{"formula": "TlLiGe₂Cl₆", "sg": "C2/c, No. 15", "xc": "r²SCAN+rVV10", "electric field gradient V_zz at Li [×10²¹ V/m²]": -0.079, "EFG asymmetry (Li)": 0.11, "Li quadrupolar coupling constant C_Q (absolute value) [MHz]": 0.076, "highest Li NQR frequency [MHz]": 0.038, "electric field gradient V_zz at Tl [×10²¹ V/m²]": 8.81, "EFG asymmetry (Tl)": 0.60}
{"formula": "LaGdO2Br2", "sg": "P4mm", "xc": "r²SCAN+rVV10 shifted to the HSE06 gap", "direct optical absorption onset E_onset at 1 μm⁻¹ [eV]": 5.47, "calculated energy difference ΔE (absorption onset minus band gap) [eV]": 0.10, "direct optical absorption onset E_onset at 10 μm⁻¹ [eV]": 5.79, "absorption coefficient at 589 nm from direct transitions [per μm]": 0.00, "limiting efficiency of a 0.5-micrometre-thick solar cell based on the direct absorption spectrum [%]": 0.0}